First-principles data

crystal  functional  dens. [g/cm^3]  number density (ρN) [atoms/nm³]  average cation coordination number
melt-quenched amorphous Si0.91Al0.09O1.06N0.596  a learned potential  2.613  78.420  3.997